Calculated properties

CoAl2 (Fm-3m)
functional: SCAN+rVV10
density of states within about 0.2 eV of the Fermi energy: 0.581 states/eV per atom
mean Fermi speed: 6.042 10⁵ m/s

TaPt5 (P4/mmm)
functional: PBEsol+SOC
density of states within about 0.2 eV of the Fermi energy: 1.132 states/eV per atom

Ba2RhPdSn4 (Amm2), at 1.5 gigapascals
functional: DFT (LDA)
density of states within about 0.2 eV of the Fermi energy: 0.448 states/eV per atom

Ta2Zn2C (R-3m), fixed Ta2Au2C cell
functional: DFT (LDA)
density of states within about 0.2 eV of the Fermi energy: 0.495 states/eV per atom

Y2FeC (Immm), (001) plane strained biaxially by +0.5%
functional: DFT-PBEsol
density of states within about 0.2 eV of the Fermi energy: 0.814 states/eV per atom
mean Fermi speed: 2.883 10⁵ m/s
DOS spin polarization near EF: 6.33 %
largest single-site spin moment (m_max): 0.897 μB
E_strain: 0.676 meV/atom
mean in-plane stress (negative in compression): 1.075 GPa

V2CrSi6 (C222), +2% biaxial strain in the (100) plane
functional: DFT-PBEsol
density of states within about 0.2 eV of the Fermi energy: 0.626 states/eV per atom
E_strain: 13.85 meV/atom
mean in-plane stress (negative in compression): 8.815 GPa

Co7Pt (Fmm2)
functional: LAK
density of states within about 0.2 eV of the Fermi energy: 0.671 states/eV per atom
DOS spin polarization near EF: -65.33 %
largest single-site spin moment (m_max): 1.953 μB

La2NiGa4Ge2 (I4/mmm)
functional: vdW-DF2
density of states within about 0.2 eV of the Fermi energy: 0.539 states/eV per atom

BaTi2ZrO6 (P4/mmm)
functional: DFT-r2SCAN
density of states within about 0.2 eV of the Fermi energy: 0.495 states/eV per atom

Hf2Ge (I4/mcm), -1.6% biaxial strain in the (110) plane
functional: DFT-PBEsol
density of states within about 0.2 eV of the Fermi energy: 0.404 states/eV per atom
mean in-plane stress (negative in compression): -4.910 GPa

Sc2Ir2Zn (Immm)
functional: PBEsol+SOC
density of states within about 0.2 eV of the Fermi energy: 0.548 states/eV per atom

TiMoS2Se2 (P3m1), +3% uniaxial strain along [11-20], other dimensions held
functional: HSE06+D3(BJ)
density of states within about 0.2 eV of the Fermi energy: 0.130 states/eV per atom
E_strain: 9.413 meV/atom
uniaxial stress σ (positive in tension): 5.289 GPa